Calculated properties

compound & system & method & remark & result \\
\hline
solid Nb(acac)(OEt)4 & molecular crystal, SG P21/c, 4 f.u./primitive cell, hypothetical packing modeled on the Ta analog & r²SCAN+rVV10//rev-vdW-DF2 & the same calculation in rev-vdW-DF2 missed its lab check on differences between like compounds & sublimation energy excluding zero-point and thermal contributions 137.9 kJ mol⁻¹; ΔH$_{sub}$(298 K) estimated as ΔE$_{static}$ − 2RT 132.9 kJ mol⁻¹ \\
conversion 2 Cu(OAc) (solid) → Cu$_{2}$C$_{4}$H$_{6}$O$_{4}$ (gas) & P21/m chain phase, primitive cell of 4 formula units & PBE0-D4//rev-vdW-DF2 & the same calculation in rev-vdW-DF2 missed its lab check on differences between like compounds; a free molecule has an imaginary mode & sublimation energy excluding zero-point and thermal contributions 138.7 kJ mol⁻¹; enthalpy of sublimation at 298 K 132.8 kJ mol⁻¹ \\
solid Ir(C15H26P)(CO) (C15H26P has SMILES CCP(CC)CC[c-]1c(C)c(C)c(C)c1C) & molecular crystal, space group P21/c, 4 formula units per primitive cell & PBE0-D4//rev-vdW-DF2 & the same calculation in rev-vdW-DF2 missed its lab check on differences between like compounds & sublimation energy excluding zero-point and thermal contributions 119.7 kJ mol⁻¹; ΔH$_{sub}$(298 K) estimated as ΔE$_{static}$ − 2RT 114.7 kJ mol⁻¹; D4 dispersion correction to the static sublimation energy 123.9 kJ mol⁻¹ \\
solid Sn(C6H6NSe)(Me)2Cl (C6H6NSe has SMILES Cc1cccnc1[Se-]) & molecular crystal, space group P21/c, 4 formula units per primitive cell & PBE0-D4//rev-vdW-DF2 & the same calculation in rev-vdW-DF2 missed its lab check on differences between like compounds & sublimation energy excluding zero-point and thermal contributions 110.0 kJ mol⁻¹; ΔH$_{sub}$(298 K) estimated as ΔE$_{static}$ − 2RT 105.0 kJ mol⁻¹; D4 dispersion correction to the static sublimation energy 104.6 kJ mol⁻¹ \\